Computed values

AgAuCd2Sb2 (P-4m2) by LDA (remark: doubtful: it includes the strain energy of another functional's geometry) => ΔE_mix vs. F-43m AuCdSb and F-43m AgCdSb 1.096 meV/atom